Calculated properties

At the r²SCAN+rVV10 level, a free-standing HfO2 slab (parent phase: tetragonal P42/nmc, orientation: (100), cation layers: 8) (orientation given for a 3.6 × 3.6 × 5.2 Å bulk cell, top and bottom each with 1 × (O exchanged for 2 F) per 37 Å²) (remark: not checked against measurements; it may have no barrier to the lower form; only metastable) shows a surface excess stress parallel to the cell edge of length 5.16 Å (positive values indicate tension) of -0.40 N/m and a surface stress ⊥ 5.16 Å cell edge (+ tensile, − compressive) of 2.20 N/m.
At the r²SCAN on HSE06 geometries level, Al_Ga–Be_Ga in wurtzite gallium nitride in P63mc (charge state 0, total spin 1/2, point group approx. Cs) shows a summed spin population Σρ(Al) of 0.00 electrons, a summed spin population Σρ(Be) of 0.00 electrons, a summed spin population Σρ(Ga) of -0.01 electrons and a summed spin population Σρ(N) of 1.01 electrons.
At the HSE06 on r²SCAN geometries level, a Ga atom (bonded to 4 O; 2.60 Å from the defect) at interstitial H (charge -1; as a hydroxyl; nearest metals Ga at 2.6 Å, Ga at 2.6 Å, In at 2.6 Å, Ga at 2.6 Å and In at 2.7 Å) in amorphous phase of In-Ga-Zn-O with 3:2:1 cation stoichiometry (remark: such values missed their lab check; a learned potential made the glass; it may ionize in a larger cell; metals trap two of the electrons, and in HSE06 such forms are almost never as stable as charge +1) shows a ⁷¹Ga QCC (C_Q) of 17.1 MHz.
According to r2SCAN meta-GGA, interstitial H in amorphous In-Ga-Sn-Zn oxide (In:Ga:Sn:Zn = 2:1:1:2) (mean over O sites bonded to 3 In + 1 Ga) (remark: a learned potential made the glass; not checked against measurements) has a relative site energy versus the average O site (q = +1) of 0.07 eV.
According to r²SCAN+rVV10//rev-vdW-DF2, adsorbed SiH4 reacting with adsorbed I to give adsorbed SiH3 plus adsorbed HI on the Si-terminated (10-12) surface of NbSi2 precovered with 5.2 I per nm² (in-plane cell area 1.53 nm²) (remark: the same calculation in rev-vdW-DF2 missed its lab check on clean surfaces' barriers; the layer rearranges into a higher form than its reference, and a lower one may exist; an adsorbed state may be short-lived; the barrier may be too high, as the path starts above the reactants' lowest state) has a reverse activation barrier from the separately adsorbed products of 1.85 eV.
According to GGA-PBEsol, the band of the symmetric Si-H stretch of SiH3 bonded to Si (one mode per cell) at the reacting site after the step SiH3CH3(g) → SiH3* + CH3* (at the two atoms of one dimer (bare Si and bare Si)) on Si(001)-(2×1) slab with the remaining surface sites passivated by hydrogen (in-plane cell area of 2.4 nm²) (remark: the product may have lower forms) has a harmonic vibrational frequency of 2125 cm^-1.
At the GGA-PBEsol level, the band of the antisymmetric deformation of CH3 bonded to C (4 modes per cell) at the reacting site after the step O-SiMe3* + AlMe2(OiPr) → O-AlMe(OiPr)* + SiMe4 (earlier: SiMe3(NMe2) binds at O-H and loses NMe2 as HNMe2) on Q³ α-cristobalite SiO2(101) surface (4.9 SiOH nm⁻²) (in-plane cell area of 1.6 nm²) (remark: not checked against measurements; the product may have lower forms; rough, from few k-points) shows an infrared intensity per cell, sum of the two in-plane polarizations of 8.8 km/mol.
At the HSE06//r²SCAN+rVV10 level, the initially bare amorphous Al2O3 surface at an adsorbed HBr coverage of 0.9 nm⁻² (surface area of 1.11 nm² per cell) (remark: a rebuilt layer, which a real surface needn't reach; one patch of a glass that a learned potential made) shows a change in vacuum level on surface modification, aligned to the potential in the slab interior of 0.32 eV.
At the HSE06 hybrid DFT level, Nb on Zr's site next to Sr on Zr's site in monoclinic ZrO2 in P21/c (charge -2, spin 1/2, about C1 symmetry, nucleus: Sr with 7 O at 2.29 to 2.48 Å, part of the defect, 3.34 Å from the atom with the most spin) (remark: the isotropic part lacks core polarization) shows a strontium-87 hyperfine tensor eigenvalue closest to zero of -0.18 MHz, an intermediate-magnitude principal value of the ⁸⁷Sr hyperfine tensor of -0.20 MHz and a largest-magnitude principal value of the ⁸⁷Sr hyperfine tensor of -0.55 MHz.
According to r²SCAN+rVV10, Al(100) slab, initially bare, with S surface coverage of 3.1 atoms per square nanometre (surface area of 1.27 nm² per cell) (remark: a rebuilt layer, which a real surface needn't reach; this method missed its lab check on level shifts) has a Φ of 4.60 eV and a change in work function from the unmodified surface of 0.18 eV.
According to RPBE, tetragonal MoSi2(110) ∥ α-quartz SiO2(0001) (O-terminated) coincidence interface with Sb on an Si site (A = 1.59 nm² per solute, coincidence lattice of 9:7 surface meshes, azimuthal rotation 19°, SiO2 strained by 4.4% and 4%) (remark: not checked against measurements; an idealized interface, with no sites tried inside the SiO2; the partner has distorted) has a segregation energy at the most stable site, relative to a substitutional site in bulk MoSi2 (negative = favorable segregation) of -1.79 eV.
At the r2SCAN meta-GGA level, a Zn atom (bonded to 4 O; 2.77 Å from the defect) at an O vacancy with one H 2.5 Å away (charge +1; as H on metal; the missing O was bonded to 3 Ga; the metals nearest to the vacant site are Ga at 1.8 Å, Ga at 2.2 Å, Ga at 2.3 Å, Zn at 2.8 Å and Ga at 3.1 Å) in amorphous In-Ga-Zn oxide (In:Ga:Zn = 1:4:1) (remark: not checked against measurements; a learned potential made the glass; without the cell's charged background, about 0.2 eV higher per unit of positive charge; with the core hole its sign may differ) shows an initial-state Zn 1s core-level binding energy shift relative to the Zn average in the defect-free film of -0.03 eV and a Zn 1s BE shift (initial state only, same atom, defective minus pristine) of 0.22 eV.
According to one-shot HSE06 on r²SCAN+rVV10 orbitals and geometries, a free-standing (100) film of 6 cation layers cut from polar orthorhombic (Pca21) Hf0.5Zr0.5O2 (polar axis c, Hf and Zr in alternate planes, 1×2 cell, bare, doped with 2 Dy for Hf and 1 O vacancy per 51 Å² cell, dopants in the second cation layer at the face with the lower vacuum level before doping) (remark: not checked against measurements; the doped film is only metastable) has an E_sol per Dy (bixbyite Dy2O3 → monoclinic HfO2) of 0.521 eV per Dy.
According to r²SCAN on PBEsol geometries, randomly placed Sb atoms on Ru sites in Ru in P63/mmc (12.0 per 100 lattice sites) has an approximate relative contribution of ruthenium to the PDOS at EF of 98 % and an approximate relative contribution of antimony to the PDOS at EF of 2 %.
According to PW6B95-D3(BJ)//ωB97X-D3(BJ), the reactant-side complex (gas-phase protolysis, BBr(OH)2 + H2O → B(OH)3 + HBr) (singlet state) (remark: not checked against measurements) has an enthalpy change from the free reactants at 298 K of -28.3 kJ/mol.
At the r²SCAN+rVV10 level, a shorted Hf0.5Zr0.5O2-based FeCAP (Pca21 phase, (111) orientation) with Rh(111) electrodes (6 cation planes thick, ordered alloy, fcc Rh strained to fit the film, abrupt single-domain model, polarization counted from cubic fluorite, polarized from bottom to top, with one O vacancy just above cation plane 4 from the bottom (by its place in the cubic fluorite), on a site that is threefold in the bulk, one per 45 Å², neutral cell) (remark: not checked against measurements; the defect may be spread over several sites) shows a net electrons gained by the bottom electrode's host atoms from the defect (QTAIM) of 0.65 and a defect-induced change in total Bader electron population of the top electrode's host atoms of 0.18.
According to r2SCAN meta-GGA, Ir diffusion by exchange with a vacancy in hexagonal HfB2 (hafnium diboride) in P6/mmm (Hf-substitutional, in a pair with V_Hf, rich limits at Δμi = 0 or zero vacancy formation energy, whichever is reached first, without other compounds) (remark: this method missed its lab check; may not be converged with the cell's size; diffusion in real samples may be far faster) has an Ea for diffusion, equilibrium cv, Hf-rich of 9.10 eV and an Ea for diffusion, equilibrium cv, B-rich of 5.89 eV.
At the harmonic transition-state theory on RPBE//rev-vdW-DF2 level, WOCl4* → WOCl3* + Cl* on H-precovered, Si-terminated tetragonal WSi2(112) (7.2 H/nm²) (in-plane cell area 1.24 nm²) (remark: the layer rearranges into a higher form than its reference, and a lower one may exist; DFT didn't follow the whole path; may be too fast, as any rise to the separated fragments isn't counted; the reactant is unbound in this method, so this means little) shows a log10 of the rate constant of the forward reaction in s⁻¹ at 200 °C of 8.1, a log10 of the rate constant of the forward reaction in s⁻¹ at 300 °C of 9.0 and a log10 of the rate constant of the forward reaction in s⁻¹ at 400 °C of 9.6.
At the rev-vdW-DF2 level, the reaction NH3* + O* → NH2* + OH* on Si-terminated Mo5Si3(110) (remark: not checked against measurements) shows a ΔE_rxn (species adsorbed separately) of -0.14 eV.
According to optB88-vdW//rev-vdW-DF2, CH2CHNCCH2 on the Co/Si-terminated (110) surface of CoSi2 (remark: the same calculation in rev-vdW-DF2 missed its lab check on binding energies; the surface itself rearranges) has an adsorption Gibbs free energy ΔG_ads(T, p) at T = 200 °C and p = 10 Pa, harmonic approximation of -1.34 eV, an adsorption Gibbs free energy ΔG_ads(T, p) at T = 300 °C and p = 10 Pa, harmonic approximation of -1.01 eV and an adsorption Gibbs free energy ΔG_ads(T, p) at T = 400 °C and p = 10 Pa, harmonic approximation of -0.67 eV.
At the DD-r²SCAN level, Re on Mg's site in MgO in Fm-3m (net spin 1 μB at charge 0 and 0 μB at charge -1) (remark: such values missed their lab check) shows a vertical emission energy for recombination of a conduction band electron with the defect in charge state 0 of 0.62 eV, a vertical photoionization energy for electron emission from charge state -1 of 3.10 eV, a classical (Franck-Condon) emission energy for radiative hole capture at charge -1 of 5.52 eV and a vertical absorption energy for exciting a valence band electron to the defect at charge 0 of 8.00 eV.
At the detailed balance with unit sticking on r²SCAN+rVV10//rev-vdW-DF2 level, Al(CH3)Cl2 on the Al-terminated (100) surface of NiAl (remark: the same calculation in rev-vdW-DF2 missed its lab check on binding energies) shows a common logarithm of the desorption rate coefficient k_des in s⁻¹ at 200 °C of -11.3, a common logarithm of the desorption rate coefficient k_des in s⁻¹ at 300 °C of -6.4 and a common logarithm of the desorption rate coefficient k_des in s⁻¹ at 400 °C of -3.0.
At the PBEsol ΔSCF on r²SCAN+rVV10 geometries level, a surface Pt atom (bonded to H and 9 Pt, and to B of the adsorbate; 0.1 Å above the adsorbate-free surface's top heavy atom; one of 2 alike) beside reacted B2H6 (split into B2H3 (on Pt) and 3 × H (on Pt)) on bare Pt(111) slab (coverage 0.94 × 10¹⁴ cm⁻²) (remark: its lab check passed, but had no case like this; other products may be lower) shows a Pt 4f7/2 binding energy (referenced to the Fermi level, calibrated to one measured line) of 71.47 eV and a Pt 4f7/2 relative binding energy (substrate line set to zero) of 0.41 eV.
According to r²SCAN+rVV10, the band of the antisymmetric C-H stretch of CH3 bonded to N (mixed with the C-H stretch of CH3 bonded to N; the 3rd highest in wavenumber of 3 such; 2 modes per cell) at the reacting site after the step Hf(NMe2)4 → Hf(NMe2)3* + NMe2* on bare AlN(10-10) (0.9 nm² cell) (remark: the product may have lower forms) has a ⟨d⟩ of the stretching bonds of 1.103 Å, an axial component of the bond's Cartesian interatomic force constant of 26.8 eV/Å² and a relative contribution of the named vibration to the band of 75 %.